DFT results

1. TiCoY₂O₆ (P2₁/c): hybrid DFT (HSE06) calculated least direct gap 3.87 eV
2. Mn₂F₇ (P1̄): hybrid DFT (HSE06) calculated least direct gap 4.22 eV
3. Rb2CePd3S6 (Fmmm): hybrid DFT (HSE06) calculated least direct gap 1.78 eV, calculated band gap with spin-orbit coupling 1.67 eV
4. Ga₂LiCsH₈ (R3̄): DFT (r2SCAN) calculated least direct gap 5.64 eV
5. HgEuCsSe₃ (Cmcm): hybrid DFT (HSE06) calculated least direct gap 0.64 eV
6. Th2N2S (P-3m1): hybrid DFT (HSE06) calculated least direct gap 2.61 eV, calculated band gap with spin-orbit coupling 2.34 eV, calculated least direct gap with spin-orbit coupling 2.57 eV
7. IrHCl4 (C2/c): r2SCAN+rVV10 calculated least direct gap 2.33 eV, calculated band gap with spin-orbit coupling 2.21 eV
8. NpU₂Rb₂S₆ (C2/m): hybrid DFT (HSE06) calculated least direct gap 0.55 eV
9. Sn₂InNaBr₈ (P2/m): hybrid DFT (HSE06) calculated least direct gap 2.28 eV, calculated band gap with spin-orbit coupling 2.13 eV, calculated least direct gap with spin-orbit coupling 2.26 eV
10. InRbCs₂Cl₄ (P2/m): hybrid DFT (HSE06) calculated least direct gap 4.31 eV, calculated band gap with spin-orbit coupling 4.07 eV
11. Na2RaCl4 (Cmcm): hybrid DFT (HSE06) calculated least direct gap 6.33 eV, calculated band gap with spin-orbit coupling 6.28 eV, calculated least direct gap with spin-orbit coupling 6.28 eV
12. Sr₃Na₃SbAs₂ (P6̄2m): hybrid DFT (HSE06) calculated least direct gap 1.45 eV, calculated band gap with spin-orbit coupling 1.36 eV, calculated least direct gap with spin-orbit coupling 1.36 eV
13. Y₂NaRbCl₈ (P2/m): hybrid DFT (HSE06) calculated least direct gap 5.56 eV, calculated band gap with spin-orbit coupling 5.54 eV
14. LiSr2RuO6 (P21/c): hybrid DFT (HSE06) calculated least direct gap 1.01 eV
15. Sc2IrO6 (P42/mnm): hybrid DFT (HSE06) calculated least direct gap 1.58 eV
16. GdZnSbO (P4/nmm): hybrid DFT (HSE06) calculated least direct gap 1.05 eV, calculated band gap with spin-orbit coupling 0.78 eV
17. C12H12BiBr3N2 (P-1): hybrid DFT (HSE06) calculated least direct gap 3.94 eV, calculated band gap with spin-orbit coupling 3.48 eV, calculated least direct gap with spin-orbit coupling 3.50 eV
18. CoBiAgF₆ (P3̄1c): hybrid DFT (HSE06) calculated least direct gap 4.31 eV, calculated band gap with spin-orbit coupling 3.62 eV
19. RbCl₅ (Cm): hybrid DFT (HSE06) calculated least direct gap 3.64 eV, calculated band gap with spin-orbit coupling 3.60 eV
20. ZnSnSbAs (Cc): hybrid DFT (HSE06) calculated least direct gap 0.51 eV, calculated band gap with spin-orbit coupling 0.37 eV, calculated least direct gap with spin-orbit coupling 0.37 eV
21. SrBiGaO5 (C2/c): GW (G₀W₀@r2SCAN) calculated least direct gap 2.94 eV, quasiparticle weight at valence top 0.72, quasiparticle weight at conduction bottom 0.78, calculated band gap with spin-orbit coupling 2.84 eV, calculated least direct gap with spin-orbit coupling 2.97 eV
22. PuNa₂Br₂Cl₄ (C2/m): hybrid DFT (HSE06) calculated least direct gap 1.98 eV
23. CoMgF₆ (P3̄1c): hybrid DFT (HSE06) calculated least direct gap 3.54 eV
24. FeLi₄Si₂O₇ (Cc): hybrid DFT (HSE06) calculated least direct gap 3.92 eV